Simulation summary

Calculations on Zn3PbSn2P6 (P-4m2) (-3.6% biaxial strain in the (100) plane) with PBE yield a theoretical Eg of 0.00 eV.
Calculations on Fe₅Pt₂Ni₄Ag (Pmm2, #25) (+2.25% [010]/[001] shear strain) with LDA (VWN) yield a DOS near EF (about ±0.4 eV) of 0.936 states/eV per atom, a spin polarization around the Fermi energy of -40.49 % and a maximum local spin moment of 2.762 μ_B.